When Ge2Si3Sn3 in P3m1 is calculated with r2SCAN, the lattice parameter a is 4.147 angstrom, the cell parameter along the c axis is 13.95 angstrom, the crystal density is 4.681 g/cm3, the average nearest-neighbor distance is 2.513 angstrom, the shortest Ge–neighbor distance in the first coordination shell is 2.428 angstrom and the longest Ge bond length in the first coordination shell is 2.671 angstrom.
When MgPd3Ti2 in P4/mmm is calculated with HSE06, the DOS near E_F (about ±0.2 eV) is 0.733 states/eV per atom.